compound, symmetry, case, theory, remark, "uniaxial stress (+ tensile, − compressive) [GPa]"
CaYb, "Pmmn, No. 59", "ε_[100] = -2.25%, uniaxial", DFT (PBEsol), -, -0.612
Sn4GeSi7, Cm, +1% uniaxial strain along [010], GFN1-xTB (tight binding), -, 0.592
InGa3O6, "R3, No. 146", "ε_[0001] = +2.4%, uniaxial", GFN1-xTB (tight binding), -, 3.393
SnSi4Ge5, "Cm, No. 8", "+4.5% uniaxial deformation along [001], cell otherwise fixed", DFT (PBE), -, 5.946
In2Ga2AlAs5, "Cm, No. 8", "ε_[001] = +1.5%, uniaxial", GFN1-xTB (tight binding), -, 0.689
LaYAl2O6, "R32, No. 155", "ε_[11-20] = +1.2%, uniaxial", PET-MAD-S 1.6+D3(BJ) (machine-learned potential), -, 4.079
ytterbium dihydride (YbH2), "Pnma, No. 62", "ε_[100] = -2%, uniaxial", DFT (PBEsol), doubtful, -1.206
Cu2WS2Se2, P2, "+4.5% uniaxial strain along [010], other dimensions held", rev-vdW-DF2, doubtful, 3.907
Nb4C3Si MAX phase, -, "ε_[0001] = -1%, uniaxial", r2SCAN meta-GGA, -, -2.855
Pb3CdSeTe3, "Pmmm, No. 47", "-3.6% uniaxial deformation along [010], cell otherwise fixed", DFT (PBE), -, -4.755
MgAg2In, "Fm-3m, No. 225", "-4.5% uniaxial deformation along [111], cell otherwise fixed", DFT (PBE), -, -7.842
PdPtSn8, "C222, No. 21", "ε_[100] = +3%, uniaxial", LAK, -, 2.652
AuCuSn2, P-3m1, +3.6% uniaxial strain along [0001], DFT (PBEsol), doubtful, 3.998
BiSbTe3, "P2/m, No. 10", "+3% uniaxial deformation along [010], cell otherwise fixed", PBE+D3, -, 1.881
Mg3PAs, "Cmme, No. 67", "+2.4% uniaxial deformation along [001], cell otherwise fixed", optB88-vdW, -, 2.240
Ag5AuIn2, "C222, No. 21", "ε_[010] = -0.8%, uniaxial", DFT (PBEsol), -, -0.478
GeSi2N4, "Pm, No. 6", "ε_[010] = -3%, uniaxial", DFT (PBEsol), -, -14.56
AuCuSnBi, "P2/m, No. 10", "+1.6% uniaxial deformation along [010], cell otherwise fixed", DFT (PBE), doubtful, 1.483
Sr3Ir2O7, Ccce, "+2% uniaxial strain along [100], other dimensions held", r2SCAN meta-GGA, -, 3.916
YGa2, P6/mmm, +1.5% uniaxial strain along [0001], DFT (PBEsol), doubtful: two programs disagree under PBEsol, 1.506
PbGe3Si2N8, "Pm, No. 6", "ε_[010] = -2.4%, uniaxial", DFT (PBE), -, -8.533
InAl5, "P2/m, No. 10", "ε_[001] = -1.2%, uniaxial", DFT (PBE), -, -1.611
ScCu2PS2, "I4/mmm, No. 139", "ε_[100] = -1%, uniaxial", DFT (PBEsol), doubtful, -0.975
W3MoO12, Pmm2, -3% uniaxial strain along [010], DFT (PBEsol), -, -6.586
La2MnCoSi2, P-4m2, +2.4% uniaxial strain along [110], DFT (PBEsol), doubtful, 4.265
Ge3Si3N8, "P-6, No. 174", "ε_[1-100] = +3%, uniaxial", DFT (PBEsol), -, 7.723
TiRuIrAl, "P4mm, No. 99", "ε_[001] = +3%, uniaxial", r2SCAN meta-GGA, -, 10.27
LiLaBi2, "P4/nmm, No. 129", "ε_[110] = -1.5%, uniaxial", r2SCAN meta-GGA, -, -1.594
PdNiSi2, "P2_1, No. 4", "ε_[001] = -2.25%, uniaxial", DFT (PBEsol), doubtful, -1.548
Pt2CuAl, "P4/mmm, No. 123", "ε_[110] = +1.5%, uniaxial", DFT-LDA, doubtful, 3.370
Lu4ScGaAl2O12, "R3, No. 146", "+2.4% uniaxial deformation along [1-100], cell otherwise fixed", DFT (PBEsol), -, 7.278
PdPb4, "Ccce, No. 68", "+1% uniaxial deformation along [010], cell otherwise fixed", DFT (PBEsol), -, 0.708